triclinic Li₂PuMo₂O₁₀ in #2 | r²SCAN shifted to the HSE06 gap | direct absorption onset at α = 1 μm⁻¹ 3.79 eV | calculated blueshift of the absorption onset from the bandgap 0.35 eV | direct absorption onset at α = 10 μm⁻¹ 4.38 eV | direct-transition absorption coefficient α(589 nm) 0.00 per μm | ideal solar cell efficiency η (thickness L = 0.5 μm, direct absorption) 0.4 %
Rb2Cu3(SeO3)4 in P-1 | r²SCAN+U | net spin moment 0.0 μ_B/atom
orthorhombic CaLaAuSe₃ in #63 | r²SCAN+rVV10 | m_h* (∥ c) 0.60 mₑ | m*_h,a 1.1 mₑ | hole effective mass along the b axis 2.0 mₑ
triclinic C₁₇H₁₆OS in #2 | r²SCAN+rVV10 | ΔE_f -0.1 eV per atom